DFT results

1. In4AlPBi4 (space group Imm2, #44): r2SCAN volume per atom 34.1 Å3/atom
2. Si (space group Pm-3m), +2.25% biaxial strain in the (001) plane: LDA calculated VBM–CBM gap 0.00 eV [lab value: unstrained Si (cubic, Fd-3m): band gap 1.12 eV (298 K)]